First-principles data

porous OSG (SiCOH) network of composition Si27C18O45H54 with three Si atoms for every two methyl groups, reaction Si-O + CH3OH → Si-OCH3 + H-O of one molecule with one Si-O bond, product structure for one 1.62 Å bond taken as typical, between an attacked Si with 3 O and 1 C nearest neighbours and a leaving O with 2 Si at 139° to the bond by r2SCAN+rVV10 (remark: the glass is a bond-switching model) → distance from the attacked Si to the leaving O 3.58 Å, distance from the attacked Si to the molecule's O 1.64 Å, distance from the molecule's O to the transferred H 2.65 Å, distance from the leaving O to the transferred H 0.97 Å
Si30C10O55H30 model of organosilicate glass (SiCOH) with a methyl-to-silicon ratio of 1:3, reaction Si-O + HBr → Si-Br + H-O of one molecule with one Si-O bond, reaction product for one scissile bond of 1.65 Å, chosen for a low-energy TS, Si under attack linked to 3 O and 1 C, leaving-group O linked to 2 Si at 122° to that bond by r2SCAN+rVV10 (remark: the glass is a bond-switching model) → distance from the attacked Si to the leaving O 4.01 Å, distance from the attacked Si to the molecule's Br 2.24 Å, distance from the molecule's Br to the transferred H 2.26 Å, distance from the leaving O to the transferred H 0.97 Å